First-principles data

When a (110) slab of TiPdCuIn (F-43m, cubic) (d_slab = 4.4 Å) is calculated with DFT-PBEsol, the surface energy is 1.52 J/m2.
When a W-for-Zr substitution in zirconium disilicide (C2/c, monoclinic) (site fraction 1/10) is calculated with DFT-PBEsol, the average DOS within approximately ±0.4 eV of the Fermi level is 0.337 states/eV per atom.
When a (11-20) film of RbScS2 (about 10 Å thick) is calculated with DFT-HSE06, the theoretical bandgap is 2.74 eV.
When Sc2CoSi2 (P4/mbm) is calculated with DFT-PBEsol, the average DOS within approximately ±0.4 eV of the Fermi level is 0.700 states/eV per atom.